We ran optB88-vdW//r2SCAN+rVV10 on the reaction Ru(EtCp)2 → C14H17Ru* + H* (by C-H scission, on the surface's metal atoms; Ru(EtCp)2 = bis(ethylcyclopentadienyl)ruthenium) at a full inhibitor layer of diethyl disulfide (bound by Et2S2 → 2 C2H5S*; 2.8 per nm²), less one molecule per cell, on clean TiN(100) surface (A = 1.78 nm² per cell) (remark: not checked against measurements; other bonds change too) and found that its reaction energy to the adsorbed products, relative to the separated reactants is 0.97 eV. When HfCl4 adsorbed on a full inhibitor layer of aniline (bound by aniline → aniline*; 3.3 per nm²) on a-HfO2 surface covered with fluorine at 6.7 atoms/nm² (1.19 nm² supercell, gas pressure 10 Pa) is calculated with transition-state theory on rev-vdW-DF2//r2SCAN+rVV10 (remark: not checked against measurements; one patch of a glass that a learned potential made; the slab has a lower form; with estimated vibrations), the log10 θeq of the intact molecule at 250 °C, neglecting reactions is -9.1.